Simulation summary

HSE run on BN in F-43m, S on N's site next to a vacancy of N (remark: S_N–v_N(0) can rearrange into a lower defect; S_N–v_N can rearrange into a lower defect) finished: (+1/0) charge transition level above the VBM = 3.58 eV, (+1/0) charge transition level below the CBM = 2.22 eV
r²SCAN run on α-Zr₅Si₄, dilute Nb impurity (remark: it replaces Zr; with a chemical potential of -0.72 eV for the replaced atom) finished: ΔH_sol (elemental solute reference) = -0.77 eV